First-principles data

Q: What does RPBE ΔSCF on r²SCAN+rVV10 geometries give for a surface Co atom (bonded to 9 Co, and to C of the adsorbate; level with the adsorbate-free surface's top heavy atom) beside intact adsorbed PhSH on clean Co(0001) surface (coverage 1.19 per nm²) (remark: its lab check passed, but had no case like this; at best metastable, as a reacted form is lower; about the mean of a spin-split line)?
A: The Co 2p3/2 chemical shift referenced to the substrate's own Co 2p3/2 line is -0.14 eV.